Calculated properties

LDA on r2SCAN+rVV10 geometries gives a vacuum-separated HfO2 (001) slab containing 6 cation planes and constructed from the non-centrosymmetric orthorhombic structure (space group Pca2_1) (polar c direction, each 52 Å² 1×2 cell carrying 2 OH⁻ on its positive polar surface and as many H⁺ on its negative one, with 1 Ce in place of Hf in the outermost cation plane on the positive side) (remark: the same calculation in r2SCAN+rVV10 missed its lab check; includes a lasting rearrangement of the host with the dopants in the middle) a segregation energy from the film's middle (negative if favorable) of -0.678 eV per Ce.